{"compound": "rhombohedral LAO", "space_group": "R-3c", "system": "vanadium dopant on an Al site", "method": "hybrid DFT (HSE06)", "V–O nearest-neighbour bond length for charge +2 [angstrom]": 1.86, "off-center displacement of V (charge state +2) [angstrom]": 0.00, "V–O nearest-neighbour bond length for charge +1 [angstrom]": 1.87, "off-center displacement of V (charge state +1) [angstrom]": 0.00, "V–O nearest-neighbour bond length for charge 0 [angstrom]": 1.96, "off-center displacement of V (charge state 0) [angstrom]": 0.00}
{"compound": "sinoite (disilicon dinitride oxide)", "system": "C_N-C_N pair, charge 0, spin 1, about C1 symmetry, nucleus: Si with 1 O at 1.63 Å, 2 N at 1.72 to 1.73 Å and 1 C at 1.80 Å, 3.55 Å from the atom with the most spin", "method": "DD-PBE0 on HSE06 geometries", "spin density integrated over the atom's Voronoi cell [electrons]": 0.018}
{"compound": "gaseous SeCl(OtBu)", "system": "name: (tert-butoxo)chloroselenium", "method": "ωB97M-V without VV10//ωB97X-D3(BJ)", "remark": "not checked against measurements", "static isotropic electronic polarizability α_iso [Å³]": 14.5}
{"compound": "α-cristobalite SiO2(101) with 4.9 Si-H per nm²", "system": "Al atom (bonded to 3 Cl, and to O of the surface) of intact adsorbed AlCl3, coverage 0.61 per nm²", "method": "r²SCAN ΔSCF on r²SCAN+rVV10 geometries", "remark": "its lab check passed, but had no case like this; its calibration, in a metal, may not carry over", "BE(Al 2p3/2) relative to E_vac of the surface prior to adsorption (single-line experimental calibration) [eV]": 80.68}
{"compound": "Al2Sc", "space_group": "Fd-3m", "system": "free-standing 0.36 nm thick (110) film, 3 atomic layers, both faces Al-terminated, 300 K, current along [1-10], by projection on atomic spheres", "method": "DFT (r2SCAN)", "remark": "magnetic here, unlike the bulk, perhaps spuriously", "ballistic conductance projected onto layer 1 from the top (Al), normalised to the total [%]": 12.9, "relative contribution of atomic layer 2 from the top (aluminum and scandium) to the ballistic conductance [%]": 74.2}
{"compound": "reaction Ru(dmpd)2* → Ru(CH3C(CH)CHC(CH2)CH3)(dmpd)* + H* on Ru(10-15) precovered with 5.9 NH per nm²", "system": "1.69 nm² cell, dmpd: 2,4-dimethylpentadienyl", "method": "RPBE//rev-vdW-DF2", "remark": "the layer rearranges into a higher form than its reference, and a lower one may exist; the search may have missed a lower arrangement of the layer; it binds differently on the clean surface", "ΔETS relative to the clean surface (gas-phase reference for both) [eV]": 3.38}
{"compound": "TiAl (titanium aluminide)", "space_group": "P4/mmm", "system": "Br bound to the Al vacancy, Br with 8 Ti and 4 Al neighbors, incl. vacancy formation, μ_Br from HBr with H2 released, μ_Al from pure Al", "method": "RPBE on rescaled r²SCAN geometries", "remark": "not checked against measurements; run without spin, though r2SCAN would give the crystal moments", "energy of solution ΔE_sol (ZPE not included) [eV]": 2.92, "solution energy with zero-point vibrational energy (ZPVE) evaluated at the r2SCAN level [eV]": 2.91}
{"compound": "CuAu-ordered GaAlAs2", "space_group": "P-4m2", "system": "B_i, alloy with an ordered atomic arrangement", "method": "r²SCAN with HSE06 band edges", "remark": "a lower state may be missing; a charge may not be stable", "transition level ε(+/0) measured from the VBM [eV]": 1.13, "transition level ε(+/0) measured down from the CBM [eV]": 0.72, "transition level ε(0/-) measured from the VBM [eV]": 1.26, "transition level ε(0/-) measured down from the CBM [eV]": 0.58}
{"compound": "SiH3SiH2SiH2 adsorbed on Si-terminated tetragonal MoSi2(112) precovered with 4.0 PF3 per nm²", "system": "1.24 nm² cell", "method": "rev-vdW-DF2", "remark": "the surface itself rearranges; the layer rearranges into a lower form than its reference; an adsorbed state may be short-lived; the layer has a lower arrangement that the search missed; the search may have missed a lower arrangement of the layer", "shortest Si-Si bond length at the adsorbate/surface interface [angstrom]": 2.38, "longest intra-adsorbate Si-H bond length [angstrom]": 1.50, "max. Si-Si bond length (adsorbate) [angstrom]": 2.35}
{"compound": "*Mo(N(CH3)2)4 → *Mo(CH3NCH2)(N(CH3)2)3 + *H over O/Mo(321) (O precoverage 10.8 atoms/nm²)", "system": "periodic surface cell of 1.67 square nanometres", "method": "harmonic transition-state theory on rev-vdW-DF2", "remark": "this method missed its lab check on clean surfaces' barriers; the layer rearranges into a higher form than its reference, and a lower one may exist; may be too fast, as any rise to the separated fragments isn't counted", "log10 of the forward rate coefficient in s⁻¹ at 200 °C": 8.9, "log10 of the forward rate coefficient in s⁻¹ at 300 °C": 9.6, "log10 of the forward rate coefficient in s⁻¹ at 400 °C": 10.1, "log10 of the probability of reaction per impinging gas molecule at 300 °C, provided the layer does not block it": 0.0}
{"compound": "(100)-oriented HfF4 surface", "system": "ligand transfer F* + BCl3 → Cl* + BFCl2, which hands Cl to a top Hf atom (originally bonded to 6 F; already with 2 Cl in place of as many F), in-plane supercell area: 1.52 nm2", "method": "HSE06-D3(BJ)//r²SCAN+rVV10", "remark": "not checked against measurements; other bonds change too", "reaction energy from the separated reactants to the separated products [eV]": 0.23, "reaction energy from the separated reactants to the adsorbed products, before desorption [eV]": -0.36, "energy change on desorption of the gaseous product [eV]": 0.59}
{"compound": "gaseous Al(CF3)", "system": "name: (trifluoromethyl)aluminium", "method": "G0W0@ωB97X-D3(BJ)//ωB97X-D3(BJ)", "remark": "not checked against measurements", "binding energy of occupied level 8, counted from the highest, with levels of like energy grouped [eV]": 22.7, "binding energy of occupied level 9, counted from the highest, with levels of like energy grouped [eV]": 37.3, "binding energy of occupied level 10, counted from the highest, with levels of like energy grouped [eV]": 39.7}
{"compound": "amorphous Ga-Zn mixed oxide with a molar Ga-to-Zn ratio of 1:2", "system": "O atom (neighbours Ga at 1.86 Å (which has 4 O), Zn at 2.01 Å (3 O), Zn at 2.05 Å (4 O), Zn at 2.15 Å (4 O); 2.57 Å from the defect) at an O vacancy with one H 3.9 Å away (charge -1; as H on metal; the missing O was bonded to 1 Ga and 3 Zn; the metals nearest to the vacant site are Zn at 1.5 Å, Zn at 1.6 Å, Zn at 1.8 Å, Zn at 2.0 Å and Zn at 3.3 Å)", "method": "LAK ΔSCF on r²SCAN geometries", "remark": "not checked against measurements; a learned potential made the glass; metals trap two of the electrons, and in HSE06 such forms are almost never as stable as charge +1; without the cell's charged background, about 0.2 eV higher per unit of positive charge", "O 1s binding energy relative to the average for oxygen in the defect-free film [eV]": 0.14}
{"compound": "c-C5H5 on the Cu(111) slab", "method": "r²SCAN+rVV10//rev-vdW-DF2", "remark": "the same calculation in rev-vdW-DF2 missed its lab check", "energy of formation from CH4(g) and H2(g) [eV]": 5.57}
{"compound": "additional H atom in a-W2C", "system": "one supercell, highest-energy transition state of the easiest percolating path, with W atoms at 1.76, 1.77 and 1.81 Å", "method": "DFT (r2SCAN)", "remark": "a learned potential made the glass", "imaginary vibrational frequency of H in the fixed host, lowest of three modes [cm-1]": 840, "H local vibrational mode (LVM) frequency (middle of three, fixed host) [cm-1]": 1785, "ω_max of the three H vibrational modes in the frozen-host approximation [cm-1]": 1913}
{"compound": "5-layer MoSe2 stacked as AbA BcB CaC AbA CaC (anion sites upper case, cation sites lower case)", "system": "bottom-up stacking notation, uppercase anions", "method": "optB86b-vdW", "remark": "not checked against measurements", "average electrostatic potential at the atoms of layer 2 relative to those of layer 1 (layers numbered from the bottom) [mV]": -41.9, "average electrostatic potential at the atoms of layer 3 relative to those of layer 2 (layers numbered from the bottom) [mV]": -52.3, "average electrostatic potential at the atoms of layer 4 relative to those of layer 3 (layers numbered from the bottom) [mV]": -49.6, "average electrostatic potential at the atoms of layer 5 relative to those of layer 4 (layers numbered from the bottom) [mV]": 39.3}
{"compound": "AlN (aluminum nitride)", "system": "Ta_Al, charge state +1, 1 unpaired electron, free-carrier scattering neglected, defect concentration 1 × 10²⁰ cm⁻³", "method": "PBEsol (partly with r²SCAN force constants) + T-matrix and Boltzmann transport", "remark": "the same calculation in r2SCAN missed its lab check on dopants that give free carriers; the defect's scattering is probably a little low; leaves out scattering by the defect's spin or reorientation; from a small supercell, whose images affect the defect strongly; the force constants are rough; sensitive to a small gap between the defect's levels", "mode-averaged phonon-defect scattering rate at 2 THz with only the interatomic force constants (IFCs) perturbed [ns⁻¹]": 1.2, "mode-averaged phonon-defect scattering rate at 3 THz with only the interatomic force constants (IFCs) perturbed [ns⁻¹]": 8.2, "mode-averaged phonon-defect scattering rate at 4 THz with only the interatomic force constants (IFCs) perturbed [ns⁻¹]": 50, "mode-averaged phonon-defect scattering rate at 6 THz with only the interatomic force constants (IFCs) perturbed [ns⁻¹]": 140, "mode-averaged phonon-defect scattering rate at 8 THz with only the interatomic force constants (IFCs) perturbed [ns⁻¹]": 81, "mode-averaged phonon-defect scattering rate at 12 THz with only the interatomic force constants (IFCs) perturbed [ns⁻¹]": 67}
{"compound": "NbAl3 (niobium trialuminide)", "space_group": "I4/mmm", "system": "Cl bound to the Nb vacancy", "method": "r²SCAN+rVV10 on rescaled r²SCAN geometries", "remark": "not checked against measurements", "log10 of the vacancy concentration per host atom required to trap 50% of the Cl at 100 °C": -64.9, "log10 of the vacancy concentration per host atom required to trap 50% of the Cl at 400 °C": -36.0, "log10 of the vacancy concentration per host atom required to trap 50% of the Cl at 800 °C": -22.5}
{"compound": "Sn at the coincidence-site interface joining Cu(001) to TiN(001)", "system": "solute coverage 1 atom per 0.83 nm², 13:9 coincidence cell, 33.7° rotation, TiN strained 1.5% and 1.5%", "method": "DFT-PBEsol", "remark": "not checked against measurements; an idealized interface, with no sites tried inside the TiN", "segregation energy at the most stable site, relative to a substitutional site in bulk Cu (negative = favorable segregation) [eV]": -0.81}
{"compound": "initially clean Rh(111) after adsorption of 16.1 O atoms per nm²", "system": "in-plane supercell area: 0.75 nm2", "method": "RPBE//r²SCAN+rVV10", "remark": "r2SCAN+rVV10 missed its lab check on level shifts; r2SCAN+rVV10's magnetism here may be an artefact", "vacuum level relative to the Fermi level [eV]": 6.17, "change in work function from the unmodified surface [eV]": 1.18}
{"compound": "Ir(MeCp)(chd) adsorbed on Ir(211) precovered with 7.7 NH per nm²", "system": "1.82 nm² cell, chd: 1,3-cyclohexadiene", "method": "optB88-vdW//rev-vdW-DF2", "remark": "the same calculation in rev-vdW-DF2 missed its lab check on clean surfaces; an adsorbate's ring lies on the surface, and has nearly left its metal", "ΔE_ads (negative for stable adsorption) [eV]": -1.82}
{"compound": "Mo(OH)Cl4* → MoCl4* + OH* on Si-terminated Mo5Si3(110)", "method": "harmonic transition-state theory on RPBE//rev-vdW-DF2", "remark": "a bond is so stretched that an adsorbate may be little more than its pieces", "log10 of the site-normalized backward rate constant in s⁻¹ at unit coverages, 300 °C": 6.4}
{"compound": "Ge(110) surface with each topmost Ge atom bonded to one H atom", "system": "etch step (*Ge)(*GeH)2Ge(NH2) + H2O(g) → (*Ge)(*GeH)Ge(NH2)(OH) + *GeH2 (H2O breaking the Ge-Ge chain bond), lateral cell size: 1.36 nm²", "method": "HSE06-D3(BJ)//r²SCAN+rVV10", "remark": "r2SCAN+rVV10 missed its lab check on barriers", "forward barrier from the adsorbed state [eV]": 2.37, "ETS (relative to separated reactants) [eV]": 2.02, "backward activation energy Ea,b [eV]": 0.92}
{"compound": "hydrogen-transfer step CH3CH2OH* + Me-amd* → CH3CH2O* + HMe-amd* over Co(0001)", "system": "HMe-amd: N,N'-dimethylacetamidine, Me-amd: N,N'-dimethylacetamidinate", "method": "r²SCAN+rVV10//rev-vdW-DF2", "remark": "not checked against measurements", "reaction energy relative to isolated adsorbed species, without coadsorbate interactions [eV]": -0.59}
{"compound": "a-In–Ga–Zn–O with cation ratio In:Ga:Zn = 5:1:3", "system": "O atom (bonded to 3 In and 1 Zn; 3.30 Å from the defect) at an O vacancy with one H 3.0 Å away (charge -1; as H on metal; the missing O was bonded to 1 Ga and 2 Zn; the metals nearest to the vacant site are Ga at 1.6 Å, Zn at 1.7 Å, Zn at 2.0 Å, Zn at 3.0 Å and Zn at 3.2 Å)", "method": "HSE06 on r²SCAN geometries", "remark": "such values missed their lab check; a learned potential made the glass; it may ionize in a larger cell; metals trap two of the electrons, and in HSE06 such forms are almost never as stable as charge +1", "oxygen-17 quadrupolar coupling C_Q [MHz]": 1.87}
{"compound": "a-Ta2O5 with 4.7 surface OH sites per nm²", "system": "band of the bend of OH bonded to Ta (the 3rd highest in wavenumber of 3 such; one mode per cell), slab model with a cell area of 1.3 nm²", "method": "r²SCAN+rVV10", "remark": "such values missed their lab check in r2SCAN+rVV10; one small patch, and a learned potential made the glass; less sure, as it couples to atoms that were held", "harmonic frequency ω [cm-1]": 539, "harmonic wavenumber after deuteration (H → D) [cm-1]": 415}
{"compound": "amorphous In-Ga mixed oxide with a molar In-to-Ga ratio of 2:1", "system": "O atom (bonded to 2 In and 1 Ga; 2.77 Å from the defect) at an O vacancy holding one H (charge +1; as H on metal; the missing O was bonded to 3 In and 1 Ga; nearest metals In at 2.2 Å, In at 2.2 Å, In at 2.2 Å, Ga at 2.3 Å and Ga at 4.0 Å)", "method": "DFT (r2SCAN)", "remark": "such values missed their lab check; a learned potential made the glass", "oxygen-17 quadrupolar coupling C_Q [MHz]": 4.44, "EFG tensor asymmetry": 0.10}
{"compound": "monoclinic hafnia", "system": "Y_Hf-H_i pair, charge +1, spin 1/2, about C1 symmetry, nucleus: H with 1 O at 0.98 Å and 1 Hf at 2.35 Å, part of the defect, 2.82 Å from the atom with the most spin", "method": "hybrid DFT (HSE06)", "¹H principal hyperfine coupling constant (smallest in magnitude) [MHz]": -2.21, "median-magnitude eigenvalue of A(¹H) [MHz]": -4.58, "¹H principal hyperfine coupling constant (largest in magnitude) [MHz]": 5.21}
{"compound": "MgO", "space_group": "Fm-3m", "system": "Cu on Mg's site, net spin 1 μB at charge 0 and 0 μB at charge -1", "method": "DFT (r2SCAN)", "remark": "such barriers missed their lab check, and real ones can be far lower", "Eb,n (classical, CC diagram, q = 0 before capture) [eV]": 0.34, "Marcus activation energy for electron capture by the defect in charge state 0 [eV]": 0.32, "Marcus barrier height for hole trapping at the defect with charge -1 [eV]": 0.63}
{"compound": "3C-silicon carbide", "space_group": "F-43m", "system": "Cu_C, charge state 0, 3 unpaired spins", "method": "r²SCAN + T-matrix and Boltzmann transport", "remark": "this method missed its lab check; leaves out scattering by the defect's spin or reorientation; may not be converged in the phonon mesh", "lattice thermal conductivity κL (300 K, 1e17 defects/cm³) [W/m·K]": 501, "κ_lat(300 K) at a defect concentration of 1×10¹⁸ cm⁻³ [W/m·K]": 476, "lattice thermal conductivity at 300 K for a defect concentration of 1 × 10¹⁹ cm⁻³ [W/m·K]": 386, "κ_latt(300 K) at a defect concentration of 1×10²⁰ cm⁻³ [W/m·K]": 214}
{"compound": "Si-Si bond scission by HF(aq) in Si(OH)3-Si(SiH3)2GeH3 (a molecular model of SiGe)", "system": "associative attack at 1 molar etchant, with 3 more water molecules included explicitly", "method": "ωB97M-V/SMD//B3LYP-D4", "remark": "this method missed its lab check", "gas-phase electronic contribution to the activation free energy at 25 °C [kJ mol⁻¹]": 5.5, "implicit solvation term in ΔG‡ (25 °C) [kJ mol⁻¹]": -19.2, "ZPE correction to the activation free energy at 25 °C [kJ mol⁻¹]": 11.1, "thermal enthalpy contribution to ΔG‡ at 25 °C [kJ mol⁻¹]": -1.9, "entropic contribution (−TΔS‡) to the Gibbs free energy of activation at 25 °C [kJ mol⁻¹]": 54.2}
{"compound": "the reaction Co(acac)2* → Co(CH3C(O)CC(CH3)O)(acac)* + H* on Co/Si-terminated CoSi2(110)", "system": "acac: acetylacetonate", "method": "rev-vdW-DF2", "remark": "this method puts whole depositions too far uphill", "reaction energy relative to isolated adsorbed species, without coadsorbate interactions [eV]": 0.56}